| Compound | Case | Method | Remark | Mixing energy relative to isostructural Al6Se5S and Ga6Se5S sheets [meV atom⁻¹] |
|---|---|---|---|---|
| AlGa5Se5S | sheet | PW91 | doubtful: it includes the strain energy of another functional's geometry | -7.641 |